Calculated properties

Q: What does r2SCAN+rVV10 give for polar o-Hf₀.₅Zr₀.₅O₂ with 6.25% of the cations replaced by Ga and 1.56% of the O sites left vacant as compensation (zero stress, one Hf₁₅Zr₁₅Ga₂O₆₃ special quasirandom structure (SQS)) (remark: not checked against measurements)?
A: The calculated band gap Eg (counting any defect levels) is 4.0 eV.

Q: What does r2SCAN-D4/SMD//B3LYP-D4 give for the aqueous etch step in which H2O, aided by the H₂PO₄⁻ ion, breaks the Si-O bond of the SiO₂ model cluster Si(OSiH₃)₂(OH)-OSiH₃ (3 extra explicit H2O, [etchant] = 1 M, associative pathway) (remark: this method missed its lab check)?
A: The ΔG‡ at 25 °C (maximum rise in G from the reactants or any prior minimum) is 58.5 kJ mol⁻¹ and the common logarithm of the transition-state theory (TST) rate per bond per second in 1 molar etchant at 25 °C is 2.6.